GaO$_2$SSb (space group P4mm, tetragonal) by GGA-PBEsol -> shear modulus (Hill average) 22.49 GPa, Young's modulus (Hill average) 63.04 GPa, elastic constant C11 185.6 GPa, elastic constant C12 126.2 GPa, elastic constant C13 59.39 GPa, elastic constant C33 137.2 GPa
Bi$_2$Ni$_3$Se$_2$ (space group C2/m, monoclinic), point defect Pt$_{Ni}$ (site 1 of 3), 1 of 12 replaced by SevenNet-0 (machine-learned potential) -> substitution energy -0.3 eV
V3W3Ge2 (space group R32), (10-10) surface, 7.9 Å film by vdW-DF3-opt2 -> work function 4.5 eV
TiVRuSn (space group F-43m) by DFT-LDA -> net magnetic moment 0.7 μB per atom
CsH (space group P6$_3$/mmc, hexagonal), (10-10)-oriented surface, 11.2 Å slab by r²SCAN -> surface energy 0.2 J/m²
LaO$_4$Sb (space group C2/c, monoclinic) by rSCAN (remark: doubtful) -> hole mass (harmonic mean over directions) 2.030 m_e
CsCo2P2 (space group I4/mmm) by GGA-PBEsol -> elastic constant C33 87.13 GPa, elastic constant C44 37.20 GPa, Poisson's ratio (Hill average) 0.203, longitudinal speed of sound in a polycrystal 4.737 km/s, transverse speed of sound in a polycrystal 2.891 km/s, elastic Debye temperature 356.6 K
A15 AlNb$_3$ (space group Pm-3n, cubic) by SevenNet-l3i5 (machine-learned potential) -> volume 18 Å³ per atom
In$_2$MgRh (space group Cmcm, orthorhombic), (001)-oriented surface, 16.8 Å slab by GGA-PBEsol -> work function 3.9 eV
ordered Hf$_{0.5}$Ti$_{0.5}$N (space group I4$_1$/amd, tetragonal) by WC -> density of states within about 0.4 eV of the Fermi level 0.396 states/eV per atom
ordered FrBr$_{0.4}$I$_{0.6}$ (space group C2/m, monoclinic), (110)-oriented surface, 10.1 Å slab by r²SCAN -> electron affinity 1.4 eV
MoNb$_2$Ti$_4$, slab model of the (001) surface, thickness ≈ 12 Å, indexed as {11-20} in the underlying hexagonal cell, Ta substituted for the outermost Nb by v2-sregTM -> density of states within about 0.2 eV of the Fermi level 1.405 states/eV per atom